Simulation summary

Q: What does PBE+D3(BJ) give for HfMoS₄ (Pm)?
A: The density of states within about 0.2 eV of the Fermi level is 0.543 states/eV per atom.